Simulation summary

CC(O)CHC(C)O adsorbate on Mo(111) by rev-vdW-DF2 → nearest surface Mo distance from adsorbate C 2.14 Å, nearest surface Mo distance from adsorbate O 2.08 Å, length of the longest C-C bond within the adsorbed species 1.49 Å, d_C–O of the adsorbed species 1.36 Å, d_C–H of the adsorbed species 1.09 Å